crystal; system; method; remark; solute segregation energy to the lowest-energy site from a substitutional site in bulk Si (negative if bound) [eV]
As substituting for Si at the Σ19 (331)[1-10] symmetric tilt grain boundary in diamond-cubic Si; charge state +1, one solute atom per 0.97 nm²; DD-PBE0; "not checked against measurements; no finite-size charge correction"; -0.14